Calculated properties

According to r²SCAN, O8 Pt2 Sn1 Zn2 (space group P43212, #96) has a crystallographic density Dx of 8.19 g/cc, a ΔE vs. competing phases of 63 meV/atom and a cohesive energy Ec of 4.28 eV/atom.
According to r²SCAN, Ir6 Ru1 V1 (space group Pm-3m, #221) has a crystallographic density Dx of 19.44 g/cc, a ΔE vs. competing phases of 32 meV/atom, a cohesive energy Ec of 6.98 eV/atom and an electronic density of states at the Fermi level N(EF) of 0.84 per eV per atom.
At the r²SCAN level, Sc3Os3BeGe2 (space group P-62m) shows a crystallographic density Dx of 10.42 g/cc, a ΔE vs. competing phases of -26 meV/atom, a cohesive energy Ec of 5.99 eV/atom and an electronic density of states at the Fermi level N(EF) of 0.64 per eV per atom.
According to r²SCAN, Pd1 Te2 (space group Pa-3, #205) has a crystallographic density Dx of 8.11 g/cc, a ΔE vs. competing phases of 43 meV/atom, a cohesive energy Ec of 3.17 eV/atom and an electronic density of states at the Fermi level N(EF) of 0.42 per eV per atom. Experimentally, Pd1 Te2 (Cd(OH)2 (C6) type, P-3m1) has a density of 8.3 g/cm³ (single crystal, X-ray density).
According to r²SCAN, Si2 W1 (space group Cccm, #66) has a crystallographic density Dx of 9.93 g/cc, a ΔE vs. competing phases of 41 meV/atom, a cohesive energy Ec of 6.04 eV/atom and an electronic density of states at the Fermi level N(EF) of 0.03 per eV per atom. Experiment gives Si2 W1 (C11b, I4/mmm) a density of 9870 kg/m³, or 9.87 g/cm³.
At the r²SCAN level, La1 Mg2 N4 V1 (space group P3121, #152) shows a crystallographic density Dx of 4.50 g/cc and a cohesive energy Ec of 5.17 eV/atom.
According to r²SCAN+rVV10, C15 Laves phase BaPd2 (space group Fd-3m, #227) has a crystallographic density Dx of 9.23 g/cc, a ΔE vs. competing phases of -90 meV/atom, a cohesive energy Ec of 4.36 eV/atom and an electronic density of states at the Fermi level N(EF) of 0.17 per eV per atom.
At the r²SCAN level, Ga1 O2 Pt1 (space group P63/mmc, #194) shows a crystallographic density Dx of 11.00 g/cc, a ΔE vs. competing phases of 35 meV/atom, a cohesive energy Ec of 4.95 eV/atom and an electronic density of states at the Fermi level N(EF) of 0.12 per eV per atom.
According to r²SCAN+rVV10, SiTe (space group C2/m) has a crystallographic density Dx of 4.16 g/cc, a ΔE vs. competing phases of 118 meV/atom, a cohesive energy Ec of 3.62 eV/atom and an electronic density of states at the Fermi level N(EF) of 0.11 per eV per atom.
At the r²SCAN level, B48 K6 Np1 (space group Pm-3m, #221) shows a crystallographic density Dx of 2.80 g/cc, a ΔE vs. competing phases of 49 meV/atom, a cohesive energy Ec of 5.67 eV/atom and an electronic density of states at the Fermi level N(EF) of 0.16 per eV per atom.
According to r²SCAN+rVV10, Ga2 In1 Ru1 (space group P21/c, #14) has a crystallographic density Dx of 7.78 g/cc, a ΔE vs. competing phases of 14 meV/atom and a cohesive energy Ec of 4.18 eV/atom.
At the r²SCAN+rVV10 level, Pb2 Se11 (space group P21212, #18) shows a crystallographic density Dx of 5.84 g/cc, a ΔE vs. competing phases of 24 meV/atom and a cohesive energy Ec of 2.95 eV/atom.
According to r²SCAN+rVV10, I6 K3 Sm1 (space group P21/c, #14) has a crystallographic density Dx of 3.95 g/cc and a ΔE vs. competing phases of 20 meV/atom.
According to r²SCAN, Bi4 Co1 Mn7 Sb4 (space group C2/m, #12) has a crystallographic density Dx of 8.20 g/cc, a ΔE vs. competing phases of 67 meV/atom, a cohesive energy Ec of 3.01 eV/atom and an electronic density of states at the Fermi level N(EF) of 0.35 per eV per atom.
At the r²SCAN level, Pr3HfSb5 (space group P63/mcm) (no spin) shows a crystallographic density Dx of 7.95 g/cc and an electronic density of states at the Fermi level N(EF) of 0.341 per eV per atom.
At the r²SCAN level, Be1 P2 (space group P21/c, #14) shows a crystallographic density Dx of 2.42 g/cc, a ΔE vs. competing phases of -213 meV/atom and a cohesive energy Ec of 3.92 eV/atom. In the lab, Be1 P2 (phase not stated) shows a density of 2.49 g/cm³.